DFT results

compound, case, theory, remark, result
amorphous HfO₂ film surface with an areal OH density of 6.7/nm², "reaction O-H* + Hf(NO3)4 → O-Hf(NO3)3* + HNO3 at a full inhibitor layer of butanethiol (bound by BuSH + OH* → C4H9S* + H2O; 3.3 per nm²), less one molecule per cell,, supercell area of 1.19 nm²", rev-vdW-DF2//r²SCAN+rVV10, not checked against measurements; a higher saddle may lie on the way; an unconfirmed saddle; one patch of a glass that a learned potential made, "ETS relative to the separated reactants -1.02 eV; reaction barrier from the adsorbed state 0.41 eV; ΔETS, inhibited minus uninhibited surface, each at its best site 0.11 eV"
clean Ta(110), "reaction SiMe3(NMe2) → C5H14NSi* + H* (by C-H scission; SiMe3(NMe2) = (dimethylamino)trimethylsilane), supercell area of 1.23 nm²", optB88-vdW//r²SCAN+rVV10, r2SCAN+rVV10 missed its lab check on barriers, reaction barrier from the adsorbed state 0.53 eV; ETS relative to the separated reactants -0.51 eV
clean Co(0001), "reaction C2H5O* + H2 → EtOH + H* at a full inhibitor layer of ethanol (bound by EtOH → C2H5O* + ½ H2; 5.4 per nm²), supercell area of 1.47 nm²", optB88-vdW//r²SCAN+rVV10, r2SCAN+rVV10 missed its lab check on layers' densities and losses; a bond of the adsorbed molecule is much longer than in the gas, reaction barrier from the adsorbed state 0.55 eV
"amorphous Ta2O5 with 4.7 OH per nm², carrying the product of O-H* + RuCpEt(CO)2 → O-Ru(C5H5)(CO)2* + C2H6", "H2 adsorbed, 1.27 nm² cell", r²SCAN+rVV10, not checked against measurements; one patch of a glass that a learned potential made; the slab has a lower form, molecular ΔE_ads (negative for binding) -0.08 eV